Simulation summary

ωB97X-D3(BJ) predicts that the gas-phase abstraction TaH3Cp2 + H → TaH2Cp2 + H2 has a Hirshfeld charge on the Ta in the first product of 0.26 e, a H-H distance (new bond in the second product) of 0.76 Å and a H-H Mayer bond order (new bond in the second product) of 1.00.